Crystal; Case; Functional; Remark; Result
Cl–Si(100)(2×1) with one Si–Cl bond per dimer atom; "band of the Si-Cl stretch of Cl bonded to Si (mixed with the motion of the slab's own bonds; the higher in wavenumber of 2 such; one mode per cell), cell area 1.2 nm²"; r2SCAN+rVV10; "not checked against measurements; this method's intensities are noisy on Si and Ge, and weak ones by twofold or more"; infrared intensity (per cell, field normal to the surface) 100 km/mol
hydroxylated m-HfO2(-111) with 2.3 terminal and 2.3 bridging OH groups per nm²; "band of the antisymmetric Hf-O stretch of O bonded to three Hf (mixed with the skeletal bend at Hf bonded to seven O; one mode per cell) at the reacting site after the step O-H* + HfI4 → O-HfI3* + HI, cell area 1.3 nm²"; r2SCAN+rVV10; "not checked against measurements; the product may have lower forms"; infrared intensity (per cell, field normal to the surface) 160 km/mol
AlN(10-10) with NH2 and H coadsorbed one per site on all first-layer Al and N atoms respectively; "band of the antisymmetric Hf-N stretch of N bonded to two C and Hf (mixed with the rock of CH3 bonded to N; one mode per cell) at the reacting site after the step N-H* + Hf(NMe2)4 → N-Hf(NMe2)3* + HNMe2, cell area 0.9 nm²"; DFT (PBEsol); "not checked against measurements; the product may have lower forms; less sure, as it couples to atoms that were held; rough, from few k-points"; infrared intensity (per cell, summed over both in-plane directions) 290 km/mol
hydroxylated (0001) surface of α-Al2O3 at a bridging OH coverage of 15.3 nm⁻²; "band of the bend of OH bonded to two Al (the 2nd highest in wavenumber of 3 such; one mode per cell) at the reacting site before the step O-H* + MoOCl4 → O-MoOCl3* + HCl, cell area 1.4 nm²"; rev-vdW-DF2; "not checked against measurements; less sure, as it couples to atoms that were held"; infrared intensity (per cell, field normal to the surface) 0.0 km/mol
β-Si3N4(0001) with no adsorbed species; "band of the N-C stretch of CH3 bonded to N (mixed with the rock of CH3 bonded to C; the higher in wavenumber of 2 such; one mode per cell) at the reacting site after the step Hf(NEtMe)4 → Hf(NEtMe)3* + NEtMe*, cell area 1.5 nm²"; r2SCAN+rVV10; "not checked against measurements; the product may have lower forms"; infrared intensity (per cell, field normal to the surface) 24 km/mol
α-cristobalite SiO2(101) with 4.9 single silanols per nm²; band of the antisymmetric N-H stretch of NH2 bonded to Mo (one mode per cell) at the reacting site after the step O-MoCl4* + NH3 → O-MoCl3(NH2)* + HCl (earlier: MoCl5 binds at O-H and loses Cl as HCl), 1.6 nm² cell; rev-vdW-DF2; "not checked against measurements; the product may have lower forms"; infrared intensity (per cell, field normal to the surface) 0.1 km/mol
bare Ru(0001); band of the antisymmetric deformation of CH3 bonded to C (2 modes per cell) at the reacting site before the step Et* + H* → C2H6 (earlier: C2H6 dissociates at a bond to H), 1.0 nm² cell; rev-vdW-DF2; not checked against measurements; infrared intensity (per cell, field normal to the surface) 0.7 km/mol
otherwise H-covered Ge(110); band of the rock of SiH3 bonded to Si (2 modes per cell) at the reacting site after the step Si2H6(g) → Si2H5* + H* (at two bonded surface atoms (bare Ge and bare Ge)), 1.4 nm² cell; rev-vdW-DF2; "not checked against measurements; the product may have lower forms"; infrared intensity (per cell, field normal to the surface) 10 km/mol